trigonal Cd2OCl2 [P-3m1]
functional: r²SCAN+rVV10
energy above competing phases: 78 meV/atom

alpha-TiNBr [Pmmn]
functional: HSE06
calculated band gap: 1.60 eV

BAs containing 10^18.72 Be atoms/cm³, grown at 900 °C and anion richness 0.33 (0 = anion-poor, 1 = anion-rich)
functional: HSE (25% exact exchange, 33% in cubic BN) defect energies in mass action
remark: in holes, at the solubility limit
log10 of the doping limit per cm³: 19.04

cubic Na4Pd9Pb3 [Pm-3m]
functional: r²SCAN+rVV10
density: 10.06 g/cm³
cohesive energy: 3.56 eV/atom
states at Fermi level: 0.377 per eV per atom

orthorhombic KPbBiF6 [Cmcm], element: F, temperature: 800, vacancies: 0
functional: PET-MAD, by classical dynamics
log10 of F's tracer diffusion coefficient (or its upper limit) at 800 K in the perfect crystal, in dynamics under a universal potential: -4.89 cm²/s
log10 of F's ionic conductivity (or its upper limit) at 800 K in the perfect crystal, in dynamics under a universal potential: 0.16 S/cm
activation energy of F's diffusion in the perfect crystal, in dynamics under a universal potential: 0.24 eV

tetragonal Mo2OsB2 [P4/mbm]
functional: r2SCAN
net moment: 0.00 μB/atom

ScCuSn [P63mc]
functional: r2SCAN
net moment: 0.00 μB/atom

orthorhombic NbSnSb [Fmmm]
functional: r²SCAN+rVV10
volume: 21.9 Å³/atom

NaCl-type LaP(100) surface
functional: r²SCAN+rVV10
surface energy: 0.81 J/m2

tetragonal Ta9P(001) surface [P4/nmm]
functional: r²SCAN+rVV10
surface energy: 0.69 J/m2

rhombohedral SnS2 [R-3m]
functional: HSE06+D3
volume: 21.8 Å³/atom

tetragonal CuAlSiSe4 [I-4]
functional: r2SCAN
electronic permittivity by r2SCAN: 6.92

tetragonal LuIr2Ge2(103) surface [I4/mmm]
functional: r²SCAN+rVV10
work function: 4.57 eV

rhombohedral Ca3La8N9H2 [R3m]
functional: r²SCAN+rVV10
density: 5.75 g/cm³
energy above competing phases: 19 meV/atom
cohesive energy: 5.38 eV/atom
states at Fermi level: 0.09 per eV per atom

K2BaTe2 [C2/m], (20-1) surface
functional: r²SCAN+rVV10
ionization energy: 3.21 eV

MgIrSb [F-43m]
functional: r2SCAN
energy of formation: -0.45 eV/atom